{"formula": "F diffusion along the coincidence interface of Rh(111) with two sheets of graphene", "case": "near-coincidence match of 13:16 surface cells, in-plane rotation 13.9°, misfit accommodated by straining graphene -1.6% and -1.6%", "xc": "rev-vdW-DF2", "remark": "the same calculation in r2SCAN missed its lab check; an idealized interface", "fluorine interstitial migration energy in the [1̄01] direction [eV]": 0.35, "fluorine interstitial migration energy in the [12̄1] direction [eV]": 0.35}
{"formula": "F diffusion along the Σ5 (001) twist grain boundary in bcc Mo", "xc": "RPBE", "remark": "the same calculation in r2SCAN missed its lab check", "fluorine interstitial migration energy in the [310] direction [eV]": 0.61, "fluorine interstitial migration energy in the [1̄30] direction [eV]": 0.61}